Computed values

According to a learned potential, which relaxed it where DFT didn't, tetragonal Ta$_{3}$Ge$_{2}$ (space group P4/mbm) has a volume, as a learned potential alone relaxes it of 16.38 Å³ per atom, a formation energy, as a learned potential alone relaxes it of -0.374 eV per atom and an energy above rivals, as a learned potential alone relaxes it of 73 meV per atom. At the a learned potential, which relaxed it where DFT didn't level, hexagonal ZnZrGe (space group P6$_{3}$/mmc) shows a volume, as a learned potential alone relaxes it of 17.10 Å³ per atom, a formation energy, as a learned potential alone relaxes it of -0.483 eV per atom and an energy above rivals, as a learned potential alone relaxes it of 123 meV per atom. At the a learned potential, which relaxed it where DFT didn't level, cubic IrNiMgH$_{6}$ (space group F-43m) shows a volume, as a learned potential alone relaxes it of 7.59 Å³ per atom, a formation energy, as a learned potential alone relaxes it of -0.090 eV per atom and an energy above rivals, as a learned potential alone relaxes it of 137 meV per atom. At the a learned potential, which relaxed it where DFT didn't level, monoclinic CaKBO$_{3}$ (space group C2/m) shows a volume, as a learned potential alone relaxes it of 13.30 Å³ per atom, a formation energy, as a learned potential alone relaxes it of -2.867 eV per atom and an energy above rivals, as a learned potential alone relaxes it of -14 meV per atom. At the a learned potential, which relaxed it where DFT didn't level, cubic TcTi$_{6}$P (space group Pm-3) shows a volume, as a learned potential alone relaxes it of 15.58 Å³ per atom, a formation energy, as a learned potential alone relaxes it of -0.313 eV per atom and an energy above rivals, as a learned potential alone relaxes it of 257 meV per atom. According to a learned potential, which relaxed it where DFT didn't, rhombohedral PdY$_{2}$La (space group R-3m) has a volume, as a learned potential alone relaxes it of 29.97 Å³ per atom, a formation energy, as a learned potential alone relaxes it of -0.311 eV per atom and an energy above rivals, as a learned potential alone relaxes it of 168 meV per atom. According to a learned potential, which relaxed it where DFT didn't, tetragonal Ga$_{2}$Mg$_{2}$Lu (space group I4/mmm) has a volume, as a learned potential alone relaxes it of 20.67 Å³ per atom, a formation energy, as a learned potential alone relaxes it of -0.303 eV per atom and an energy above rivals, as a learned potential alone relaxes it of 73 meV per atom. At the the learned potential PET-MAD, at its own relaxed structure and not DFT's level, rhombohedral IrBiTe$_{3}$ (space group R3m) shows a volume, as a learned potential alone relaxes it of 28.65 Å³ per atom, a formation energy, as a learned potential alone relaxes it of -0.223 eV per atom and an energy above rivals, as a learned potential alone relaxes it of 97 meV per atom. According to a learned potential, which relaxed it where DFT didn't, hexagonal ScBaTe$_{2}$ (space group P6$_{3}$/mmc) has a volume, as a learned potential alone relaxes it of 31.75 Å³ per atom, a formation energy, as a learned potential alone relaxes it of -1.595 eV per atom and an energy above rivals, as a learned potential alone relaxes it of 108 meV per atom. At the a learned potential, which relaxed it where DFT didn't level, cubic Ga$_{2}$IrMg (space group Fm-3m) shows a volume, as a learned potential alone relaxes it of 14.88 Å³ per atom, a formation energy, as a learned potential alone relaxes it of -0.309 eV per atom and an energy above rivals, as a learned potential alone relaxes it of 225 meV per atom. At the a learned potential, which relaxed it where DFT didn't level, tetragonal Hg$_{5}$SrTe (space group P4/nmm) shows a volume, as a learned potential alone relaxes it of 27.55 Å³ per atom, a formation energy, as a learned potential alone relaxes it of -0.488 eV per atom and an energy above rivals, as a learned potential alone relaxes it of 89 meV per atom. At the a learned potential, which relaxed it where DFT didn't level, tetragonal Bi$_{2}$Pb$_{5}$Sr (space group I4/mmm) shows a volume, as a learned potential alone relaxes it of 30.52 Å³ per atom, a formation energy, as a learned potential alone relaxes it of -0.224 eV per atom and an energy above rivals, as a learned potential alone relaxes it of 40 meV per atom. At the a learned potential, which relaxed it where DFT didn't level, orthorhombic antimonyl iodide (SbOI) (space group Pnma) shows a volume, as a learned potential alone relaxes it of 27.30 Å³ per atom, a formation energy, as a learned potential alone relaxes it of -0.946 eV per atom and an energy above rivals, as a learned potential alone relaxes it of 42 meV per atom. At the a learned potential, which relaxed it where DFT didn't level, cubic Rh$_{2}$Sb (space group Fm-3m) shows a volume, as a learned potential alone relaxes it of 17.69 Å³ per atom, a formation energy, as a learned potential alone relaxes it of -0.352 eV per atom and an energy above rivals, as a learned potential alone relaxes it of 88 meV per atom. At the a learned potential, which relaxed it where DFT didn't level, CaPbBi2 (space group P4/mmm) shows a volume, as a learned potential alone relaxes it of 29.91 Å³ per atom, a formation energy, as a learned potential alone relaxes it of -0.436 eV per atom and an energy above rivals, as a learned potential alone relaxes it of 19 meV per atom. At the a learned potential, which relaxed it where DFT didn't level, LiScB2C2 (space group P-6m2) shows a volume, as a learned potential alone relaxes it of 8.24 Å³ per atom, a formation energy, as a learned potential alone relaxes it of -0.522 eV per atom and an energy above rivals, as a learned potential alone relaxes it of 57 meV per atom. According to a learned potential, which relaxed it where DFT didn't, KRh3Bi4 (space group R-3m) has a volume, as a learned potential alone relaxes it of 28.87 Å³ per atom, a formation energy, as a learned potential alone relaxes it of -0.132 eV per atom and an energy above rivals, as a learned potential alone relaxes it of 98 meV per atom. According to a learned potential, which relaxed it where DFT didn't, hexagonal Be$_{2}$Os$_{3}$Lu (space group P6/mmm) has a volume, as a learned potential alone relaxes it of 14.40 Å³ per atom, a formation energy, as a learned potential alone relaxes it of -0.120 eV per atom and an energy above rivals, as a learned potential alone relaxes it of 208 meV per atom. According to a learned potential, which relaxed it where DFT didn't, ScRh4Be6 (space group P-6m2) has a volume, as a learned potential alone relaxes it of 11.69 Å³ per atom, a formation energy, as a learned potential alone relaxes it of -0.352 eV per atom and an energy above rivals, as a learned potential alone relaxes it of 316 meV per atom. According to a learned potential, which relaxed it where DFT didn't, ScZr2MoC4 (space group R-3m) has a volume, as a learned potential alone relaxes it of 11.97 Å³ per atom, a formation energy, as a learned potential alone relaxes it of -0.628 eV per atom and an energy above rivals, as a learned potential alone relaxes it of 130 meV per atom. According to a learned potential, which relaxed it where DFT didn't, tetragonal ZnTi$_{2}$LiSb$_{2}$ (space group P4mm) has a volume, as a learned potential alone relaxes it of 19.27 Å³ per atom, a formation energy, as a learned potential alone relaxes it of -0.441 eV per atom and an energy above rivals, as a learned potential alone relaxes it of 104 meV per atom. At the a learned potential, which relaxed it where DFT didn't level, monoclinic HgSr$_{2}$TeO$_{6}$ (space group P2$_{1}$/c) shows a volume, as a learned potential alone relaxes it of 14.03 Å³ per atom, a formation energy, as a learned potential alone relaxes it of -2.035 eV per atom and an energy above rivals, as a learned potential alone relaxes it of 1 meV per atom. At the a learned potential, which relaxed it where DFT didn't level, Y2MgSb2Te3 (space group I4/mmm) shows a volume, as a learned potential alone relaxes it of 27.29 Å³ per atom, a formation energy, as a learned potential alone relaxes it of -1.188 eV per atom and an energy above rivals, as a learned potential alone relaxes it of 60 meV per atom. According to a learned potential, which relaxed it where DFT didn't, BiBF6 (space group Cm) has a volume, as a learned potential alone relaxes it of 14.42 Å³ per atom, a formation energy, as a learned potential alone relaxes it of -2.687 eV per atom and an energy above rivals, as a learned potential alone relaxes it of 32 meV per atom.